compound & symmetry & method & result \\
\hline
CuCdGe₃As₅ & No. 1 & HSE06 & calculated electronic band gap 0.30 eV \\
CuHgZn & No. 74 & r²SCAN+rVV10 & plasma energy along the a direction 7.24 eV; plasma frequency along the b axis 6.88 eV; unscreened plasma frequency along c 7.31 eV; largest principal value of the plasma frequency tensor 7.31 eV \\